Computed values

Crystal  Symmetry  Functional  Result
CuHgBe₂InTe₅  #20  hybrid DFT (HSE06)  calculated band gap Eg 1.5 eV
TlGaCl6  P-1  r2SCAN+rVV10  modulus of elasticity in shear 11 GPa; elastic modulus 28 GPa
ThSi2-type YSi2  I41/amd  DFT (r2SCAN)  incompressibility 91 GPa
Li2Mg3Ge2Se8  Pc  DFT (r2SCAN)  mass density 3.78 g/cm³; formation energy ΔEcp relative to the most competing phases 24 meV/atom; crystal binding energy relative to isolated atoms 3.42 eV/atom